crystal	case	functional	remark	lower limit of log10 of the uptake rate on Rh(111) over that on Si3N4 (250 °C)	lower limit of log10 of the uptake rate on Rh(111) over that on Si3N4 (400 °C)	lower limit of log10 of the uptake rate on Rh(111) over that on Si3N4 (550 °C)	upper limit of log10 of the uptake rate on Rh(111) over that on Si3N4 (250 °C)	upper limit of log10 of the uptake rate on Rh(111) over that on Si3N4 (400 °C)	upper limit of log10 of the uptake rate on Rh(111) over that on Si3N4 (550 °C)
bare Rh(111) versus amorphous Si3N4 with 4.3 NH2 and 4.3 NH per nm²	initial uptake of MoF6 with no inhibitor, precursor at 10 Pa	transition-state theory on optB88-vdW//r2SCAN+rVV10 (no better than guessing on published processes)	r2SCAN+rVV10 missed its lab check on sticking probabilities; first steps on ideal surfaces, not a film's selectivity; one patch of a glass that a learned potential made; the limits are for a further step that takes 1 s or no time; the slab has a lower form; this approach missed its lab check on selectivity	-9.5	-9.6	-10.8	0.5	1.6	1.8